First-principles data

1. Sr2TiRuO6 (P4/mmm): r2SCAN meta-GGA D(E_F) 0.12 per eV per atom
2. Sr3Pd3In8 (Immm): r2SCAN meta-GGA D(E_F) 0.32 per eV per atom
3. Y4Ga2Sn5 (P2/m): r2SCAN meta-GGA D(E_F) 0.25 per eV per atom
4. Ti4Sn2CO (P-3m1): r2SCAN meta-GGA D(E_F) 0.60 per eV per atom
5. Rh3Ir4Pt2 (C2/m): r2SCAN meta-GGA D(E_F) 1.15 per eV per atom
6. VAs (I41md): r2SCAN meta-GGA D(E_F) 0.19 per eV per atom
7. Ti3Nb3Si2 (R32): r2SCAN meta-GGA D(E_F) 1.16 per eV per atom
8. Ba2Sn4Bi5 (C2/m): r2SCAN+rVV10 D(E_F) 0.48 per eV per atom
9. Hf2TiTe4 (C2/m): r2SCAN+rVV10 D(E_F) 0.54 per eV per atom
10. Sc4Rh2Au (R-3m): r2SCAN meta-GGA D(E_F) 0.44 per eV per atom
11. Au5Zn (Cmmm): r2SCAN meta-GGA D(E_F) 0.30 per eV per atom
12. Cu9Ga2Ge (P4/mmm): r2SCAN meta-GGA D(E_F) 0.28 per eV per atom
13. BaPt3Au2 (P6/mmm): r2SCAN meta-GGA D(E_F) 0.61 per eV per atom
14. SrPd2SiP (I4mm): r2SCAN meta-GGA D(E_F) 0.41 per eV per atom
15. Ti6CN2 (P42/mnm): r2SCAN meta-GGA D(E_F) 0.47 per eV per atom
16. Au8InAl2 (C2/m): r2SCAN meta-GGA D(E_F) 0.23 per eV per atom
17. Ba3Au2Si4 (C2/m): r2SCAN meta-GGA D(E_F) 0.63 per eV per atom
18. Na5Co2S5 (I4mm): r2SCAN meta-GGA D(E_F) 0.19 per eV per atom
19. Ca2Rh5Ga2Si (P4/mbm): r2SCAN meta-GGA D(E_F) 0.26 per eV per atom
20. Sc3RhO (Cmcm): r2SCAN meta-GGA D(E_F) 0.80 per eV per atom
21. Sr2Pt4Ga3Bi (P-4m2): r2SCAN meta-GGA D(E_F) 0.38 per eV per atom
22. MgZrAg2 (Fm-3m): r2SCAN meta-GGA D(E_F) 0.41 per eV per atom
23. Ni6ZnGe (P-6m2): r2SCAN meta-GGA D(E_F) 0.71 per eV per atom
24. NdAu2Al2 (P4/nmm): r2SCAN meta-GGA D(E_F) 0.46 per eV per atom